Computed values

| crystal | space group | functional | shear elastic modulus [GPa] | E [GPa] | Poisson's ratio (μ) | mass density [g/cc] | bulk modulus [GPa] | elastic anisotropy (universal index) |
|---|---|---|---|---|---|---|---|---|
| Hf2Ni9Ge | P4/mmm | r2SCAN meta-GGA | 97.4 | 252 | 0.29 | 11 | 203 | 0.36 |
| cubic Zn3BeS4 | P-43m | r2SCAN meta-GGA | 41.8 | 107 | 0.28 | 3.80 | 82.8 | 0.68 |
| cubic BaAgGa | P213 | r2SCAN meta-GGA | 13.5 | 36.5 | 0.36 | 6.02 | 42.3 | 0.58 |
| tetragonal TaGa2Al | I-4m2 | r2SCAN meta-GGA | 105 | 254 | 0.21 | 9.28 | 146 | 0.21 |
| orthorhombic CaAu2P4 | Fddd | r2SCAN meta-GGA | 14.5 | 39.9 | 0.38 | 6.13 | 50.1 | 4.2 |
| K2Mn2C12O12·2H2O | P21/c | r2SCAN+rVV10 | 16.2 | 43.2 | 0.33 | 2.52 | 39.8 | 1.7 |
| La2AgSi | Amm2 | r2SCAN meta-GGA | 24.7 | 64.9 | 0.31 | 6.19 | 57.4 | 0.33 |
| ZnMnF6 | R-3 | r2SCAN+U | 34.0 | 77.8 | 0.14 | 4.16 | 31.8 | 2.5 |
| C17H12Cl2N2O2Pb | P-1 | r2SCAN+rVV10 | 4.1 | 11.3 | 0.36 | 2.23 | 13.3 | 7.1 |
| monoclinic Pt2Ge5 | C2/c | r2SCAN meta-GGA | 54.6 | 143 | 0.31 | 10.1 | 123 | 1.5 |
| tetragonal Y4AgGa3 | P4/mmm | r2SCAN meta-GGA | 37.8 | 96.3 | 0.28 | 6.05 | 71.3 | 0.67 |
| orthorhombic BiCu3O2(SeO3)2I | Pmmn | r2SCAN+rVV10 | 25.3 | 67.0 | 0.32 | 5.98 | 60.7 | 0.57 |